First-principles data

Mn2Na3P3 (No. 2); r2SCAN meta-GGA; D_calc: 2.89 g cm⁻³; energy relative to competing phases: 18 meV atom⁻¹; cohesive energy per atom: 3.13 eV/atom
C2Os2Re2W (No. 194); r2SCAN meta-GGA; D_calc: 19.07 g cm⁻³; energy relative to competing phases: 50 meV atom⁻¹; cohesive energy per atom: 7.85 eV/atom; DOS(EF): 0.27 per eV per atom